Compound	Space group	Method	Remark	ΔH_mix relative to SnGe₃TeSe₃ (Pm) and SnPb₃TeSe₃ (Pm) [meV atom⁻¹]
Sn2PbGe5Te2Se6	Cm	HSE06 hybrid DFT	doubtful: it includes the strain energy of another functional's geometry	-6.928
Pb₅Sn₂GeTe₂Se₆	Cm, monoclinic	PET-MAD-S 1.6 (machine-learned potential)	doubtful: it includes the strain energy of another functional's geometry	14.77